DFT results

compound  symmetry  theory  result  experimental value
AlCuSiTe4  I-4, no. 82  r2SCAN+rVV10  ρ_calc 5.24 g/cm3; cohesion energy 3.51 eV per atom  AlCuSiTe4 (tetragonal): density = 4.86 g/cm³ (calculated from X-ray cell)
NaTl3Cl4  Pm-3m  a fit to the RPA's screening (on r2SCAN's bands)  inverse range of the dielectric screening 1.14 Å⁻¹  -
AuGaO2  P63/mmc  r2SCAN meta-GGA  ΔEf -1.33 eV per atom  -
O2V  P21/c, no. 14  r2SCAN meta-GGA  ρ_calc 4.72 g/cm3; formation energy with respect to competing phases 14 meV/atom; cohesion energy 6.07 eV per atom; total density of states (TDOS) at EF 0.22 per eV per atom  O2V (monoclinic, P21/c): cohesive energy = 5.9241 eV per atom (0 K); O2V (tetragonal, P42/mnm): density = 4.65 g/cm³ (theoretical density)
Mn2Ni2Zn  Imm2, no. 44  r2SCAN meta-GGA  ρ_calc 7.70 g/cm3; formation energy with respect to competing phases 21 meV/atom; cohesion energy 3.68 eV per atom; total density of states (TDOS) at EF 0.41 per eV per atom  -
Ba2HfO6Sn  I4/mmm, no. 139  G0W0 with the Bethe-Salpeter equation (from r2SCAN)  calculated optical band gap (G0W0-BSE) 5.55 eV; lowest direct excitonic transition energy from G₀W₀ and the Bethe–Salpeter equation 5.62 eV; calculated exciton binding energy included in the optical gap 0.39 eV  -
K2MgCl4  I4/mmm  r2SCAN meta-GGA  ΔEf -2.22 eV per atom  -
H5NiSr2  I4mm, no. 107  r2SCAN meta-GGA  ΔEf -0.53 eV per atom  -
AgCs2TaTe4  Fddd, no. 70  DFT (PBE)  mean atomic volume 43.5 A^3/atom  -
FeO3Sc  P63/mmc, no. 194  r2SCAN+U  mean atomic volume 11.3 A^3/atom  -
O4Tl3V  I-42m, no. 121  r2SCAN meta-GGA  ΔEf -1.59 eV per atom  -
BrO3RbSb2  Fmm2, no. 42  HSE06 hybrid DFT  calculated smallest direct band-gap energy Eg,dir 4.53 eV  -
Cs2CuF5  I4/mmm, no. 139  DFT (PBE)  ρ_calc 3.91 g/cm3; formation energy with respect to competing phases -18 meV/atom; cohesion energy 3.51 eV per atom  -
AsGeSbTe  R3m, no. 160  vdW-DF3-opt2  ρ_calc 5.90 g/cm3; total density of states (TDOS) at EF 0.133 per eV per atom  -
Ti4Fe3Cu  Im-3m  r2SCAN meta-GGA  net spin moment 0.05 Bohr magnetons per atom  -
Ti6BeAs2  P-62m  r2SCAN meta-GGA  mean atomic volume 15.4 A^3/atom  -